Computed values

CrB-type CuZr, +1% strain applied along the [001] axis by PBEsol → D(E) averaged from about 0.2 eV below to about 0.2 eV above EF 0.939 states/eV per atom, average band velocity magnitude at EF 2.397 10⁵ m/s, strain energy 0.667 meV per atom, uniaxial normal stress (compression negative) 1.366 GPa
rock-salt vanadium mononitride in No. 225, with the lattice vectors of TiN by LDA → D(E) averaged from about 0.2 eV below to about 0.2 eV above EF 0.928 states/eV per atom, average band velocity magnitude at EF 4.058 10⁵ m/s, maximum local spin moment 0.000 μ_B
GeSi3C3Sn in P3m1, +2.4% biaxial strain in the (11-20) plane by PBE+D3 → D(E) averaged from about 0.2 eV below to about 0.2 eV above EF 0.157 states/eV per atom
yttrium trialuminide in No. 221, with the lattice vectors of YPt3 by vdW-DF-cx → D(E) averaged from about 0.2 eV below to about 0.2 eV above EF 0.253 states/eV per atom, average band velocity magnitude at EF 9.204 10⁵ m/s, G_VRH 93.26 GPa, Hill-averaged Young's modulus 225.3 GPa, elastic tensor component C11 239.9 GPa, elastic tensor component C12 72.78 GPa
As in Pm-3m by WC → D(E) averaged from about 0.2 eV below to about 0.2 eV above EF 0.403 states/eV per atom, average band velocity magnitude at EF 16.61 10⁵ m/s
RhPt2Pd2Au3 in P2/m, -3% biaxial strain in the (001) plane by LDA (remark: doubtful) → D(E) averaged from about 0.2 eV below to about 0.2 eV above EF 1.229 states/eV per atom, maximum local spin moment 0.000 μ_B
indium metal in No. 221 by PBEsol → D(E) averaged from about 0.2 eV below to about 0.2 eV above EF 0.532 states/eV per atom, average band velocity magnitude at EF 13.68 10⁵ m/s
VZrRuN3 in P-6 by r2SCAN → D(E) averaged from about 0.2 eV below to about 0.2 eV above EF 0.556 states/eV per atom